Simulation summary

Hf3Ni4As4 in Pm, temperature: 300
functional: Boltzmann equation in r2SCAN
remark: without scattering by electrons; metallic, and in good metals electrons carry most of the heat; the lattice part leaves out scattering by electrons, so may be too high
average lattice thermal conductivity at room temperature from the Boltzmann transport equation with r2SCAN: 4.55 W/m-K
lowest directional κ_L at room temperature (r2SCAN, phonon BTE): 3.60 W/m-K
max-to-min anisotropy ratio of the phonon thermal conductivity at room temperature from r²SCAN BTE calculations: 1.52

α-MoSi2, temperature: 300
functional: Boltzmann equation in r2SCAN
remark: without scattering by electrons; metallic, and in good metals electrons carry most of the heat; the lattice part leaves out scattering by electrons, so may be too high
average lattice thermal conductivity at room temperature from the Boltzmann transport equation with r2SCAN: 39.64 W/m-K
lowest directional κ_L at room temperature (r2SCAN, phonon BTE): 36.26 W/m-K
max-to-min anisotropy ratio of the phonon thermal conductivity at room temperature from r²SCAN BTE calculations: 1.28
observed: thermal conductivity = 58.9 W/(m K) (C11b)

CaCu2Zn9 in I4_1/amd, temperature: 300
functional: Boltzmann equation in r2SCAN
remark: without scattering by electrons; metallic, and in good metals electrons carry most of the heat; the lattice part leaves out scattering by electrons, so may be too high
average lattice thermal conductivity at room temperature from the Boltzmann transport equation with r2SCAN: 1.59 W/m-K
lowest directional κ_L at room temperature (r2SCAN, phonon BTE): 1.51 W/m-K
max-to-min anisotropy ratio of the phonon thermal conductivity at room temperature from r²SCAN BTE calculations: 1.16

Mg2Cd2TeSe3 in C2, temperature: 300
functional: Boltzmann equation in r2SCAN
average lattice thermal conductivity at room temperature from the Boltzmann transport equation with r2SCAN: 5.00 W/m-K
lowest directional κ_L at room temperature (r2SCAN, phonon BTE): 4.77 W/m-K
max-to-min anisotropy ratio of the phonon thermal conductivity at room temperature from r²SCAN BTE calculations: 1.09
mean relative phonon linewidth at room temperature (BTE, r2SCAN): 1.20 %
ratio of coherence conductivity κ_c to total lattice thermal conductivity κ_L at room temperature (BTE with the r2SCAN functional): 1.00 %